First-principles data

When a single Ir adatom on H-terminated Si(111) (one H per surface Si atom) (including reactive configurations with the surface) is calculated with DFT-PBEsol (remark: the same calculation in r2SCAN+rVV10 missed its lab check; it reacts with the surface, and a lower structure may well be missing), the adatom binding energy E_b, free-atom reference (positive = bound) is 6.37 eV.
We ran DFT-PBEsol on a single Ti adatom on TiN(111), with a full layer of F in the places of the next N (including any reaction with the surface) (remark: the same calculation in r2SCAN+rVV10 missed its lab check; it reacts with the surface, and a lower structure may well be missing; an idealized termination) and found that its adatom binding energy E_b, free-atom reference (positive = bound) is 3.38 eV.